Computed values

CuAlTe2 (I-42d), P substituting for Cu, 1 in 8; PET-OMat-S (machine-learned potential); substitution energy E_sub 2.22 eV
Al4Ba (I4/mmm), point defect Si_Al (5-fold site), -1.5% biaxial strain in the (001) plane, 1/20 doping; DFT-PBEsol; substitution energy E_sub -0.11 eV
CdGa2O6Sn (C2/c), point defect Bi_Sn, 1-in-4 replacement; DFT-PBEsol; substitution energy E_sub 2.42 eV
GeSi3Sn (R-3m), point defect Sb_Sn, 1-in-6 replacement; PET-MAD-S 1.6 (machine-learned potential); substitution energy E_sub 0.26 eV
AsBe2P3Si2 (C2), point defect Te_As, 1-in-6 replacement; DFT-r2SCAN; substitution energy E_sub 1.64 eV
Sn5Te6 (C2/m), point defect Se_Te (site 1 of 2), 1-in-18 replacement; MACE-MPA-0 (machine-learned potential); substitution energy E_sub -0.22 eV
Al4ScTa (F-43m), point defect La_Sc, 1-in-4 replacement; MACE-MPA-0 (machine-learned potential); substitution energy E_sub 1.00 eV
InN (indium mononitride) (F-43m), point defect W_In, 1-in-27 replacement; r2SCAN+rVV10; substitution energy E_sub 0.68 eV
CoPtTiW (Pmmm), point defect Ir_Pt, 1-in-8 replacement; DFT-HSE06; substitution energy E_sub 0.24 eV
BrCuHgSe (Pmma), point defect Al_Hg (site 2 of 2), 1-in-8 replacement; DFT-HSE06 (remark: doubtful: it includes the strain energy of another functional's geometry); substitution energy E_sub -0.14 eV
A15 trimolybdenum silicide (Pm-3n), point defect Re_Si, 1-in-8 replacement; MS-B86bl (remark: doubtful: it includes the strain energy of another functional's geometry); substitution energy E_sub 2.05 eV
BiCa4ITe2 (I4/mmm), point defect Sn_Bi, 1-in-4 replacement; DFT-r2SCAN; substitution energy E_sub 1.81 eV
AlPSi (P3m1), point defect Hg_Al (next to 3 P and 1 Si), 1-in-18 replacement; DFT-r2SCAN; substitution energy E_sub 2.39 eV
Ge6Si5Sn (P2), point defect Sb_Ge (next to 3 Si and 1 Sn), 1-in-12 replacement; DFT-r2SCAN (remark: doubtful); substitution energy E_sub 1.03 eV
AlCoMn2 (F-43m), point defect In_Co, 1-in-8 replacement; PET-OMat-S (machine-learned potential); substitution energy E_sub 2.46 eV
Mn2Sb2Sr (P-3m1), point defect Ge_Sb, 1-in-12 replacement; DFT-PBEsol; substitution energy E_sub 0.44 eV
B2Ca3Ni7 (C2/m), point defect Ag_Ni (12-fold site), 1-in-21 replacement; N12 (remark: doubtful: it includes the strain energy of another functional's geometry); substitution energy E_sub 1.17 eV
Cl2Hg2P (C2/m), point defect Ag_Hg (next to 1 Cl and 1 P), 1-in-12 replacement; DFT (LDA) (remark: doubtful: it includes the strain energy of another functional's geometry); substitution energy E_sub 1.07 eV
CoFeHfSi2 (I-4m2), point defect Mn_Co, 1-in-5 replacement; DFT-PBEsol; substitution energy E_sub 0.75 eV
AgAsIn2S2 (I-4m2), point defect Te_As, 1-in-5 replacement; r2SCAN+rVV10 (remark: doubtful: it includes the strain energy of another functional's geometry); substitution energy E_sub 0.71 eV
Ca2InPd (P4/mmm), point defect Hg_In, 1-in-8 replacement; DFT-HSE06; substitution energy E_sub -0.20 eV
Cd4S3Se (Pmn21), point defect Ga_Cd (site 1 of 3), 1-in-16 replacement; DFT-r2SCAN; substitution energy E_sub 1.08 eV
chalcopyrite silver indium disulfide, point defect Y_Ag, 1-in-8 replacement; DFT-PBEsol; substitution energy E_sub -1.63 eV
LiNbO3 (lithium metaniobate) (Pm), point defect N_O (2-fold site), 1-in-18 replacement; AM05 (remark: doubtful: it includes the strain energy of another functional's geometry); substitution energy E_sub 5.05 eV
HfSe2Te2Zr (P3m1), point defect In_Zr (site 1 of 2), 1-in-6 replacement; r2SCAN+D3(BJ)-ATM+SOC (remark: doubtful: it includes the strain energy of another functional's geometry); substitution energy E_sub 3.13 eV
D019 InNi3, point defect Rh_In, 1-in-6 replacement; DFT-r2SCAN (remark: doubtful: it includes the strain energy of another functional's geometry); substitution energy E_sub 0.69 eV
Mn5Si3-type Zr5Si3 (P63/mcm), Fe substituting for Zr (8-fold site), 1 in 20; r2SCAN+rVV10; substitution energy E_sub 1.59 eV
Co2HfSi2 (I4/mmm), point defect Ir_Co, 1-in-10 replacement; r2SCAN+rVV10; substitution energy E_sub -0.39 eV
Cu3Au-type Cu3Pd, point defect Zr_Pd, 1-in-8 replacement; SevenNet-0 (machine-learned potential); substitution energy E_sub 0.47 eV
Mg2C (Fm-3m), Nb substituting for Mg, 1 in 32; DFT-HSE06 (remark: doubtful: it includes the strain energy of another functional's geometry); substitution energy E_sub 1.78 eV
CsC2N5 (C2/c), Al substituting for C (2-fold site), 1 in 8; DFT-PBEsol (remark: doubtful: the cell isn't fully relaxed); substitution energy E_sub 2.43 eV
HfS2Se2Sn (C2/m), point defect P_S (next to 3 Sn), 1-in-8 replacement; mBEEF (remark: doubtful: it includes the strain energy of another functional's geometry); substitution energy E_sub 2.24 eV